formula & space group & system & functional & defect's donor level, below the conduction-band bottom [eV] & defect's acceptor level, above the valence-band top [eV] & defect's deepest level, from the nearer band edge [eV] & peak of the defect's emission [eV] & defect's classical barrier to capture [eV] \\
\hline
MgP$_{2}$ & Pna2$_{1}$ & point defect $\mathrm{Sc_{P}}$ & r2SCAN, against HSE06's band edges & 1.03 & 2.05 & 1.02 & 0.46 & 0.09 \\